Calculated properties

- baddeleyite-type hafnium(IV) oxide, Hg(Hf) center, charge -2, atom: O with 2 Hf at 1.96 to 2.05 Å and 1 Hg at 2.22 Å, 2.2 Å from the defect: HSE06 ΔSCF on r2SCAN geometries (remark: such values missed their lab check) ΔE_B(O 1s) relative to the same site in the perfect lattice -1.00 eV, O 1s core-level shift with respect to the site-averaged pristine bulk value -1.26 eV
- low-density a-InGaZnO₄ (ρ = 4.75 g/cm³), O atom (of a hydroxyl; neighbours Ga at 1.92 Å (which has 4 O), Ga at 1.96 Å (4 O); H at 0.967 Å; 0.97 Å from the defect) at an O vacancy holding two H (charge +2; as one H on metal and a hydroxyl; the missing O was bonded to 2 In and 1 Ga; nearest metals Ga at 1.7 Å, In at 2.0 Å, In at 2.4 Å, Ga at 3.3 Å and Zn at 3.8 Å): LAK ΔSCF on r2SCAN geometries (remark: a learned potential made the glass; without the cell's charged background, about 0.2 eV higher per unit of positive charge) O 1s binding energy relative to the average for oxygen in the defect-free film 2.62 eV
- (101) surface of α-cristobalite SiO₂ with a single-silanol density of 4.9 nm⁻², O atom (in C4H12NOSi; bonded to C and Si; accepting an H bond from O) of the adsorbed product of the step O-SiMe2(NMe2)* + N2O → O-SiMe(NMe2)(OMe)* + N2 (earlier: SiMe2(NMe2)2 binds at O-H and loses NMe2 as HNMe2), adsorbed at an areal density of 0.61/nm²: HSE06 ΔSCF on r2SCAN+rVV10 geometries (remark: not checked against measurements; the product may have lower forms) O 1s binding energy minus that of O bonded to N in gaseous N₂O -3.35 eV
- bixbyite diindium trioxide, Si(In)–Oᵢ center, charge -1, on the In site with 6 O at 2.13 to 2.23 Å, atom: O with 3 In at 2.07 to 2.10 Å and 1 O at 2.68 Å, 3.1 Å from the defect: HSE06 ΔSCF on r2SCAN geometries (remark: such values missed their lab check) ΔBE(O 1s) vs. defect-free bulk -1.10 eV
- interface model of monoclinic HfO₂(001) on a-SiO₂, O atom (bonded to 1 Si at 1.59 Å and 1 Hf at 2.01 Å with an angle of 142°; 1.3 Å from the defect's centre; 0.4 Å into the amorphous SiO2 from the interface) at an O vacancy (charge +2; 0.2 Å into the monoclinic HfO2 from the interface) in a stack: HSE06 ΔSCF (remark: atoms' shifts narrowly missed their lab check; one small model of the interface; includes a wider rearrangement of the stack; atoms move off their sites; the defect has rebonded away from its first site; not converged with the cell's size) O 1s core-level shift (CLS) referenced to the same atom in the defect-free cell 0.24 eV
- In-Ga-Zn oxide (amorphous, 1:3:2 metal atomic ratio), O atom (neighbours Ga at 1.88 Å (which has 4 O), Ga at 1.91 Å (4 O), Ga at 1.96 Å (5 O)), non-defective cell, melt-quench realization 4: LAK ΔSCF on r2SCAN geometries (remark: not checked against measurements; a learned potential made the glass) O 1s binding energy relative to the average for oxygen in the defect-free film 0.12 eV
- bilayer of a-HfO₂ on top of a-InGaZnO₄, O atom (bonded to 3 In at 2.08 to 2.29 Å; 2.6 Å from the defect's centre; 4.2 Å into the amorphous InGaZnO4 from the interface) at an O vacancy (charge 0; 5.2 Å into the amorphous InGaZnO4 from the interface) in a stack: PBEsol ΔSCF on HSE06 geometries (remark: atoms' shifts narrowly missed their lab check; one small model of the interface) O 1s binding energy shift relative to the average inside the defect-free amorphous InGaZnO₄ -0.64 eV, initial-state component of the O 1s binding-energy shift, referenced to the average peak position inside the pristine a-InGaZnO₄ -0.22 eV, O 1s binding energy shift arising from final-state effects, relative to the average line inside the amorphous InGaZnO₄ in the absence of the defect -0.42 eV
- clean Si(100)-p(2×2) with buckled dimers, O atom (in CHO2; bonded to C) of reacted HCOOH (split into CHO2 (on Si) and H (on Si)), adsorbed at an areal density of 0.85/nm²: HSE06 ΔSCF on r2SCAN+rVV10 geometries (remark: not checked against measurements; other products may be lower; less sure, as electrons probably drifted into a level that the hole pulls down) O 1s binding energy minus that of O bonded to C in gaseous HCOOH -2.01 eV
- TiN(001)/m-HfO₂(010)/TiN(001) stack with 3.7 extra O atoms per nm², added O atom (bonded to 5 Ti at 2.10 to 2.24 Å; in the electrode's outer plane) at O on N's site (in the electrode's outer plane) in a stack: PBEsol ΔSCF on r2SCAN geometries (remark: atoms' shifts narrowly missed their lab check; one small model of the interface; the shift's zero is unsure by a few tenths of an eV) O 1s XPS chemical shift relative to the average binding energy 3–5.5 Å from the metal electrode in defect-free monoclinic HfO₂(010) -0.21 eV, initial-state contribution to the O 1s core-level shift relative to the average line 3 to 5.5 Å from the metal in defect-free monoclinic HfO₂(010) 0.78 eV, final-state part of the O 1s CLS vs. the mean line in pristine m-HfO₂(010) at 3–5.5 Å from the metal -0.99 eV
- amorphous ternary oxide containing gallium and zinc in a mole ratio of 1 to 5, O atom (of a hydroxyl; neighbours Ga at 1.89 Å (which has 4 O), Zn at 1.96 Å (4 O); H at 0.988 Å; 0.99 Å from the defect) at interstitial H (charge +1; as a hydroxyl; nearest metals Ga at 2.3 Å, Zn at 2.6 Å, Ga at 2.7 Å, Zn at 2.9 Å and Zn at 3.1 Å): HSE06 ΔSCF on r2SCAN geometries (remark: a learned potential made the glass; without the cell's charged background, about 0.2 eV higher per unit of positive charge) O 1s binding energy relative to the average for oxygen in the defect-free film 1.07 eV
- (110)Si/SiO₂ structure (model no. 2), O atom (bonded to 2 Si at 1.64 Å with an angle of 128°; 3.6 Å from the defect's centre; 3.1 Å into the amorphous SiO2 from the interface) at a Si dangling bond (backed by three O) (charge 0; spin moment 1 μB; 3.5 Å into the amorphous SiO2 from the interface) in a stack: HSE06 ΔSCF (remark: atoms' shifts narrowly missed their lab check; one small model of the interface; the mean of any spin-split line) O 1s binding energy shift relative to the average inside the defect-free amorphous SiO₂ -0.12 eV
- HfSiO4 on Si(001), O atom (bonded to 2 Si at 1.64 Å with an angle of 142°; 4.1 Å from the defect's centre; 0.1 Å into the Si from the interface) at a Si dangling bond (backed by three Si) (charge +1; 1.0 Å into the Si from the interface) in a stack: r2SCAN ΔSCF on HSE06 geometries (remark: atoms' shifts narrowly missed their lab check; one small model of the interface) O 1s core-level shift (CLS) referenced to the same atom in the defect-free cell 0.25 eV